First-principles data

| crystal | space group | system | theory | remark | result |
|---|---|---|---|---|---|
| wurtzite BP | P63mc | neutral P vacancy, P-rich | r²SCAN | - | formation energy E_f 5.96 eV |
| Ga2SiSe | No. 122 | Si vacancy (V(Si)) | r2SCAN with HSE06 band edges | further charges may be stable | unpaired-electron count n_unp at a net charge of +2 0.00; unpaired-electron count n_unp at a net charge of +1 1; unpaired-electron count n_unp at a net charge of 0 0.00; unpaired-electron count n_unp at a net charge of -1 1; unpaired-electron count n_unp at a net charge of -2 0.00 |
| ordered CdTe0.5Se0.25S0.25 | No. 121 | S vacancy (V(S)), under the most favorable growth conditions for the defect | r2SCAN+rVV10 with HSE06 band edges | further charges may be stable | formation energy with the Fermi level at midgap 1.06 eV |
| corundum Al2O3 | - | Mn(i) diffusion, charge state +1 | CCSD(T) embedded in RPA+ | At the highest saddle the closed shell isn't the lowest electronic state; If the spin changes on the way, to 4 unpaired electrons, the barrier in r2SCAN could be as low as 2.69 eV; If the spin changes on the way, to 4 unpaired electrons, the barrier in HSE06 could be as low as 2.47 eV; If the spin changes on the way, to 2 unpaired electrons, the barrier in r2SCAN in the smaller cell could be as low as 3.43 eV; this method missed its lab check | diffusion barrier in the (0 0 1) plane 4.53 eV |